| Crystal | Space group | System | Theory | Remark | Magnetization M [Bohr magnetons per atom] |
|---|---|---|---|---|---|
| Fe₃As(1 1 1) surface | #221 | 8.3 Å film | MS-B86bl | - | 1.9 |
| PbMn₂I₆ | #12 | - | r2SCAN+D3(BJ) | - | 1.1 |
| SrCuMnSe₃(0 1 0) surface | #11 | 5.9 Å film | DFT-PBEsol | - | 0.7 |
| IrCoPtAl | P4mm | (110) surface, 3.9 Å film | HISS | - | 0.8 |
| Zr₅Ti₃Co₂Ag₆ | #107 | - | DFT-r2SCAN | - | 0.3 |
| Mn₃Zn₂Ga₂(1 0 0) surface | #12 | 9.0 Å film | DFT-PBEsol | - | 1.1 |
| TiCrN | P4/nmm | (100) surface, 7.3 Å film | DFT-r2SCAN | doubtful | 0.3 |
| CuTa2O6 | Imm2 | (100) surface, 11.3 Å film | DFT-r2SCAN | - | 0.1 |
| CoPd3 | P4/mmm | (110) surface, 5.7 Å film | DFT-HSE06 | - | 0.8 |
| MnFeCu₂Te₄ | #111 | - | WC | not the ground state | 0.8 |
| L12 CrPt₃(1 1 1) surface | #221 | 6.7 Å film | DFT-r2SCAN | - | 0.9 |
| PuRu(1 1 0) surface | #221 | 9.4 Å film | WC | doubtful | 2.2 |